{"compound": "reaction Mo(CH2CHCH2)Cp(CO)2(g) + 5 NH3(g) → Mo(s) + CH2CCH2(g) + 5 HCN(g) + 2 CO(g) + 8 H2(g)", "method": "ωB97M(2) with measured sublimation enthalpies", "remark": "the same calculation in ωB97M-V missed its lab check", "reaction enthalpy at 298 K [eV]": 10.95}
{"compound": "the reaction Ru(C2H5)Cp(CO)2(g) + 7 O2(g) → Ru(s) + 7 CO2(g) + 2 CO(g) + 5 H2(g)", "method": "ωB97M-V with measured sublimation enthalpies", "remark": "this method missed its lab check", "reaction enthalpy at 298 K [eV]": -28.21}
{"compound": "the reaction Ir(EtCp)(chd)(g) + 13 NH3(g) → Ir(s) + 13 HCN(g) + 43/2 H2(g)", "system": "chd: 1,3-cyclohexadiene", "method": "ωB97M-V with measured sublimation enthalpies", "remark": "this method missed its lab check", "reaction enthalpy at 298 K [eV]": 23.70}